First-principles data

r2SCAN predicts that orthorhombic Sn$_2$In$_9$Sr$_3$ (space group Immm) has an imaginary part of the dielectric constant due to interband transitions at 3 eV of 13 and an imaginary part of the dielectric constant due to interband transitions at 5 eV of 3.3.

r2SCAN predicts that Zn4Ga4Al (space group I4/mmm) has an imaginary part of the dielectric constant due to interband transitions at 0.5 eV of 215, an imaginary part of the dielectric constant due to interband transitions at 0.75 eV of 89, an imaginary part of the dielectric constant due to interband transitions at 1 eV of 46, an imaginary part of the dielectric constant due to interband transitions at 1.25 eV of 33, an imaginary part of the dielectric constant due to interband transitions at 1.5 eV of 31 and an imaginary part of the dielectric constant due to interband transitions at 2 eV of 28.

r2SCAN gives tetragonal GaInRh$_2$ (space group P4/mmm) an imaginary part of the dielectric constant due to interband transitions at 0.5 eV of 26, an imaginary part of the dielectric constant due to interband transitions at 0.75 eV of 22, an imaginary part of the dielectric constant due to interband transitions at 1 eV of 19, an imaginary part of the dielectric constant due to interband transitions at 1.25 eV of 18, an imaginary part of the dielectric constant due to interband transitions at 1.5 eV of 16 and an imaginary part of the dielectric constant due to interband transitions at 2 eV of 14.

r2SCAN predicts that monoclinic AlPt$_3$Si$_5$ (space group C2/c) has an imaginary part of the dielectric constant due to interband transitions at 0.5 eV of 39, an imaginary part of the dielectric constant due to interband transitions at 0.75 eV of 29, an imaginary part of the dielectric constant due to interband transitions at 1 eV of 27, an imaginary part of the dielectric constant due to interband transitions at 1.25 eV of 18, an imaginary part of the dielectric constant due to interband transitions at 1.5 eV of 13 and an imaginary part of the dielectric constant due to interband transitions at 2 eV of 8.7.

r2SCAN gives ZnGaSn2 (space group P4/mmm) an imaginary part of the dielectric constant due to interband transitions at 3 eV of 6.4 and an imaginary part of the dielectric constant due to interband transitions at 5 eV of 1.3.

r2SCAN predicts that orthorhombic CuRh$_4$Zr$_3$ (space group Pmmm) has an imaginary part of the dielectric constant due to interband transitions at 3 eV of 22 and an imaginary part of the dielectric constant due to interband transitions at 5 eV of 13.

r2SCAN gives Ba2In (space group I4/mmm) an imaginary part of the dielectric constant due to interband transitions at 0.5 eV of 54, an imaginary part of the dielectric constant due to interband transitions at 0.75 eV of 37, an imaginary part of the dielectric constant due to interband transitions at 1 eV of 24, an imaginary part of the dielectric constant due to interband transitions at 1.25 eV of 20, an imaginary part of the dielectric constant due to interband transitions at 1.5 eV of 13 and an imaginary part of the dielectric constant due to interband transitions at 2 eV of 9.6.

r2SCAN predicts that tetragonal AlMg$_3$Ba$_2$Ge$_4$ (space group P$\bar{4}$m2) has an imaginary part of the dielectric constant due to interband transitions at 3 eV of 21 and an imaginary part of the dielectric constant due to interband transitions at 5 eV of 6.4.

r2SCAN gives hexagonal SnGa$_2$In$_3$Ba$_5$ (space group P$\bar{6}$m2) an imaginary part of the dielectric constant due to interband transitions at 0.5 eV of 22, an imaginary part of the dielectric constant due to interband transitions at 0.75 eV of 16, an imaginary part of the dielectric constant due to interband transitions at 1 eV of 27, an imaginary part of the dielectric constant due to interband transitions at 1.25 eV of 30, an imaginary part of the dielectric constant due to interband transitions at 1.5 eV of 21 and an imaginary part of the dielectric constant due to interband transitions at 2 eV of 20.

r2SCAN gives hexagonal Al$_3$Ti$_3$Hf (space group P6$_3$/m) an imaginary part of the dielectric constant due to interband transitions at 0.5 eV of 58, an imaginary part of the dielectric constant due to interband transitions at 0.75 eV of 49, an imaginary part of the dielectric constant due to interband transitions at 1 eV of 36, an imaginary part of the dielectric constant due to interband transitions at 1.25 eV of 34, an imaginary part of the dielectric constant due to interband transitions at 1.5 eV of 29 and an imaginary part of the dielectric constant due to interband transitions at 2 eV of 23.

r2SCAN predicts that orthorhombic CoTiP (space group Pnma) has an imaginary part of the dielectric constant due to interband transitions at 0.5 eV of 37, an imaginary part of the dielectric constant due to interband transitions at 0.75 eV of 25, an imaginary part of the dielectric constant due to interband transitions at 1 eV of 37, an imaginary part of the dielectric constant due to interband transitions at 1.25 eV of 41, an imaginary part of the dielectric constant due to interband transitions at 1.5 eV of 35 and an imaginary part of the dielectric constant due to interband transitions at 2 eV of 24.

r2SCAN gives Hf3C2As (space group P63/mmc) an imaginary part of the dielectric constant due to interband transitions at 0.5 eV of 16, an imaginary part of the dielectric constant due to interband transitions at 0.75 eV of 10, an imaginary part of the dielectric constant due to interband transitions at 1 eV of 8.7, an imaginary part of the dielectric constant due to interband transitions at 1.25 eV of 11, an imaginary part of the dielectric constant due to interband transitions at 1.5 eV of 13 and an imaginary part of the dielectric constant due to interband transitions at 2 eV of 23.

r2SCAN gives tetragonal Pt$_4$Pd$_4$Nb (space group I4/mmm) an imaginary part of the dielectric constant due to interband transitions at 3 eV of 19 and an imaginary part of the dielectric constant due to interband transitions at 5 eV of 5.8.

r2SCAN gives tetragonal Mg$_2$BaGeSi (space group I4mm) an imaginary part of the dielectric constant due to interband transitions at 3 eV of 19 and an imaginary part of the dielectric constant due to interband transitions at 5 eV of 6.9.

r2SCAN predicts that cubic AlIrY$_4$ (space group F$\bar{4}$3m) has an imaginary part of the dielectric constant due to interband transitions at 3 eV of 12 and an imaginary part of the dielectric constant due to interband transitions at 5 eV of 8.1.

r2SCAN predicts that Sc2Hf3TaN6 (space group C2/m) has an imaginary part of the dielectric constant due to interband transitions at 3 eV of 0.98 and an imaginary part of the dielectric constant due to interband transitions at 5 eV of 4.0.

r2SCAN predicts that orthorhombic Zn$_9$Ca$_3$Si$_2$ (space group Immm) has an imaginary part of the dielectric constant due to interband transitions at 0.5 eV of 76, an imaginary part of the dielectric constant due to interband transitions at 0.75 eV of 54, an imaginary part of the dielectric constant due to interband transitions at 1 eV of 47, an imaginary part of the dielectric constant due to interband transitions at 1.25 eV of 37, an imaginary part of the dielectric constant due to interband transitions at 1.5 eV of 26 and an imaginary part of the dielectric constant due to interband transitions at 2 eV of 22.

r2SCAN+rVV10 gives telluronevskite (Bi3TeSe2) (space group P-3m1) an imaginary part of the dielectric constant due to interband transitions at 0.5 eV of 23, an imaginary part of the dielectric constant due to interband transitions at 0.75 eV of 20, an imaginary part of the dielectric constant due to interband transitions at 1 eV of 17, an imaginary part of the dielectric constant due to interband transitions at 1.25 eV of 16, an imaginary part of the dielectric constant due to interband transitions at 1.5 eV of 19 and an imaginary part of the dielectric constant due to interband transitions at 2 eV of 30.

r2SCAN predicts that tetragonal PtLaSiN (space group P4/nmm) has an imaginary part of the dielectric constant due to interband transitions at 0.5 eV of 24, an imaginary part of the dielectric constant due to interband transitions at 0.75 eV of 14, an imaginary part of the dielectric constant due to interband transitions at 1 eV of 13, an imaginary part of the dielectric constant due to interband transitions at 1.25 eV of 7.9, an imaginary part of the dielectric constant due to interband transitions at 1.5 eV of 6.3 and an imaginary part of the dielectric constant due to interband transitions at 2 eV of 7.7.

r2SCAN gives tetragonal Ni$_2$Dy$_5$Sb (space group I4/mcm) an imaginary part of the dielectric constant due to interband transitions at 0.5 eV of 67, an imaginary part of the dielectric constant due to interband transitions at 0.75 eV of 49, an imaginary part of the dielectric constant due to interband transitions at 1 eV of 35, an imaginary part of the dielectric constant due to interband transitions at 1.25 eV of 27, an imaginary part of the dielectric constant due to interband transitions at 1.5 eV of 23 and an imaginary part of the dielectric constant due to interband transitions at 2 eV of 16.

r2SCAN gives Ho2OsB6 (space group Pbam) an imaginary part of the dielectric constant due to interband transitions at 3 eV of 15 and an imaginary part of the dielectric constant due to interband transitions at 5 eV of 9.9.

r2SCAN predicts that tetragonal Cu$_4$NiY$_5$ (space group P4/mmm) has an imaginary part of the dielectric constant due to interband transitions at 3 eV of 6.8 and an imaginary part of the dielectric constant due to interband transitions at 5 eV of 9.2.

r2SCAN predicts that orthorhombic GaNbSi (space group Cmcm) has an imaginary part of the dielectric constant due to interband transitions at 3 eV of 21 and an imaginary part of the dielectric constant due to interband transitions at 5 eV of 16.

r2SCAN gives tetragonal Ir$_4$La$_2$GeSb$_3$ (space group P$\bar{4}$m2) an imaginary part of the dielectric constant due to interband transitions at 0.5 eV of 40, an imaginary part of the dielectric constant due to interband transitions at 0.75 eV of 23, an imaginary part of the dielectric constant due to interband transitions at 1 eV of 20, an imaginary part of the dielectric constant due to interband transitions at 1.25 eV of 23, an imaginary part of the dielectric constant due to interband transitions at 1.5 eV of 19 and an imaginary part of the dielectric constant due to interband transitions at 2 eV of 13.

r2SCAN gives AlB2-type UB$_2$ an imaginary part of the dielectric constant due to interband transitions at 3 eV of 15 and an imaginary part of the dielectric constant due to interband transitions at 5 eV of 11.

r2SCAN gives tetragonal Sn$_4$PdIr$_3$Mg$_2$ (space group P$\bar{4}$m2) an imaginary part of the dielectric constant due to interband transitions at 3 eV of 9.3 and an imaginary part of the dielectric constant due to interband transitions at 5 eV of 6.8.

r2SCAN gives NiRhCu2 (space group C2/m) an imaginary part of the dielectric constant due to interband transitions at 0.5 eV of 95, an imaginary part of the dielectric constant due to interband transitions at 0.75 eV of 67, an imaginary part of the dielectric constant due to interband transitions at 1 eV of 45, an imaginary part of the dielectric constant due to interband transitions at 1.25 eV of 35, an imaginary part of the dielectric constant due to interband transitions at 1.5 eV of 26 and an imaginary part of the dielectric constant due to interband transitions at 2 eV of 19.

r2SCAN gives rhombohedral In$_3$Ca$_4$ (space group R$\bar{3}$) an imaginary part of the dielectric constant due to interband transitions at 0.5 eV of 91, an imaginary part of the dielectric constant due to interband transitions at 0.75 eV of 70, an imaginary part of the dielectric constant due to interband transitions at 1 eV of 46, an imaginary part of the dielectric constant due to interband transitions at 1.25 eV of 24, an imaginary part of the dielectric constant due to interband transitions at 1.5 eV of 18 and an imaginary part of the dielectric constant due to interband transitions at 2 eV of 14.

r2SCAN gives tetragonal Al$_8$Cu$_4$Y (space group I4/mmm) an imaginary part of the dielectric constant due to interband transitions at 0.5 eV of 78, an imaginary part of the dielectric constant due to interband transitions at 0.75 eV of 76, an imaginary part of the dielectric constant due to interband transitions at 1 eV of 51, an imaginary part of the dielectric constant due to interband transitions at 1.25 eV of 49, an imaginary part of the dielectric constant due to interband transitions at 1.5 eV of 39 and an imaginary part of the dielectric constant due to interband transitions at 2 eV of 34.

r2SCAN gives La2TiPt3Ge4 (space group P-4m2) an imaginary part of the dielectric constant due to interband transitions at 3 eV of 11 and an imaginary part of the dielectric constant due to interband transitions at 5 eV of 8.8.

r2SCAN gives orthorhombic Au$_2$CaBa (space group Amm2) an imaginary part of the dielectric constant due to interband transitions at 0.5 eV of 42, an imaginary part of the dielectric constant due to interband transitions at 0.75 eV of 36, an imaginary part of the dielectric constant due to interband transitions at 1 eV of 25, an imaginary part of the dielectric constant due to interband transitions at 1.25 eV of 17, an imaginary part of the dielectric constant due to interband transitions at 1.5 eV of 11 and an imaginary part of the dielectric constant due to interband transitions at 2 eV of 6.0.

r2SCAN+U predicts that SrCaTiNbO6 (space group F-43m) has an imaginary part of the dielectric constant due to interband transitions at 0.5 eV of 0.82, an imaginary part of the dielectric constant due to interband transitions at 0.75 eV of 0.22, an imaginary part of the dielectric constant due to interband transitions at 1 eV of 0.08, an imaginary part of the dielectric constant due to interband transitions at 1.25 eV of 0.03, an imaginary part of the dielectric constant due to interband transitions at 1.5 eV of 0.02 and an imaginary part of the dielectric constant due to interband transitions at 2 eV of 0.01.